Simulation summary

InGaZnO4 (amorphous, quench rate = 270 K/ps), H atom (of a hydroxyl; nearest O at 1.006 and 1.55 Å; its O has Zn at 1.99 Å (which has 4 O), In at 2.17 Å (6 O), In at 2.45 Å (6 O)) at interstitial H (charge -1; as a hydroxyl; nearest metals Ga at 2.5 Å, Zn at 2.6 Å, Zn at 2.7 Å, In at 2.7 Å and Zn at 2.8 Å) by r2SCAN meta-GGA (remark: such values missed their lab check, which had only other elements; a learned potential made the glass; it may ionize in a larger cell; metals trap two of the electrons, and in HSE06 such forms are almost never as stable as charge +1; includes a lasting rearrangement of the glass) → ²H NMR quadrupolar coupling parameter C_Q 0.177 MHz, electric field gradient asymmetry parameter 0.03